crystal, space group, method, remark, ΔH_f [eV per atom]
RuSi2Zr2, Immm, PET-OMat-S (machine-learned potential), -, -0.91
Pd4HgO8, R-3m, LDA, doubtful: it includes the strain energy of another functional's geometry, -0.64
LiNbO3-type ZnGeO3, R3c, MACE-MPA-0 (machine-learned potential), -, -1.63
As2Mg, Cmce, PBEsol, -, -0.28